[binary-encounter-Bethe (BEB) theory on Hartree-Fock orbitals with an ωB97M-V threshold] gaseous CH3CF2CH3, name: 2,2-difluoropropane: peak total electron-impact ionisation cross-section = 8.72 Å²
[binary-encounter-Bethe (BEB) theory on Hartree-Fock orbitals with an ωB97M-V threshold] gaseous MeCHO, name: acetaldehyde: peak total electron-impact ionisation cross-section = 6.17 Å²
[binary-encounter-Bethe (BEB) theory on Hartree-Fock orbitals with an ωB97M-V threshold] gaseous InMe2(SMe), name: (methanethiolato)dimethylindium (remark: not checked against measurements): peak total electron-impact ionisation cross-section = 16.9 Å², electron energy at the ionization cross section maximum = 70 eV
[binary-encounter-Bethe (BEB) theory on Hartree-Fock orbitals with an ωB97M-V threshold] gaseous Al(SH)3, name: tris(sulfanyl)aluminium (remark: not checked against measurements): peak total electron-impact ionisation cross-section = 14.5 Å², electron energy at the ionization cross section maximum = 60 eV
[binary-encounter-Bethe (BEB) theory on Hartree-Fock orbitals with an ωB97M-V threshold] gaseous C3H6, name: propene: peak total electron-impact ionisation cross-section = 7.70 Å²
[binary-encounter-Bethe (BEB) theory on Hartree-Fock orbitals with an ωB97M-V threshold] gaseous Fe(C2H4)(CO)3, name: tricarbonyl(ethylene)iron (remark: not checked against measurements; Hartree-Fock's electronic state may differ from DFT's; a ground state's spin is unsure): peak total electron-impact ionisation cross-section = 15.3 Å², electron energy at the ionization cross section maximum = 93 eV
[binary-encounter-Bethe (BEB) theory on Hartree-Fock orbitals with an ωB97M-V threshold] gaseous TeCl(SMe), name: chloro(methanethiolato)tellurium (remark: not checked against measurements): peak total electron-impact ionisation cross-section = 14.5 Å², electron energy at the ionization cross section maximum = 62 eV
[binary-encounter-Bethe (BEB) theory on Hartree-Fock orbitals with an ωB97M-V threshold] gaseous GaH2Et, name: ethyldihydridogallium (remark: not checked against measurements): peak total electron-impact ionisation cross-section = 9.52 Å², electron energy at the ionization cross section maximum = 72 eV